{"compound": "4H-SiC", "system": "Au substituting for C (Au_C), polytype: 4H, site: C (hexagonal), charge: +3 e", "method": "HSE06 (partly with r2SCAN force constants) + T-matrix", "remark": "not checked against measurements; the defect's scattering is probably a little low; a weak resonance can come from the cell's size; from a small supercell, whose images affect the defect strongly", "frequency of resonant phonon scattering [THz]": 2.1}
{"compound": "diamond (C)", "system": "Ce on a lattice site (Ce_C), charge state +2", "method": "PBEsol (partly with r2SCAN force constants) + T-matrix", "remark": "not checked against measurements; from a small supercell, whose images affect the defect strongly", "frequency of resonant phonon scattering [THz]": 4.9}